monoclinic GaTe in C2/m
functional: r2SCAN
least direct gap in r2SCAN, from whose bands the model starts: 1.35 eV
measured: band gap 1.8 eV (monoclinic, direct)

LiBaZn3As3 in R3m
functional: r2SCAN
least direct gap in r2SCAN, from whose bands the model starts: 0.68 eV